Bi25O35(AsO4) (space group P1, #1) was studied in r2SCAN meta-GGA, where its field gradient Vzz (As) equals -1.09 ×10²¹ V/m², its field gradient's asymmetry (As) equals 0.40, its quadrupole coupling size (As) equals 8.21 MHz and its highest NQR line (As) equals 4.21 MHz.
MgZnTe2 (space group Pna21, #33) was studied in r²SCAN+rVV10, where its field gradient Vzz (Mg) equals 0.079 ×10²¹ V/m², its field gradient's asymmetry (Mg) equals 0.98, its quadrupole coupling size (Mg) equals 0.380 MHz, its highest NQR line (Mg) equals 0.101 MHz, its field gradient Vzz (Zn) equals 0.10 ×10²¹ V/m² and its field gradient's asymmetry (Zn) equals 0.58.